Computed values

Ti2VSi3 (Amm2)
functional: r2SCAN+D3(BJ)-ATM
formation enthalpy: -0.53 eV atom⁻¹

Al1 As3 Ga4 Sb2 (R3m, no. 160), -1.2% biaxial strain in the (10-10) plane
functional: r2SCAN+D4
remark: doubtful: the gap is so narrow that the bands may be crossed or inverted
calculated min. direct gap: 0.016 eV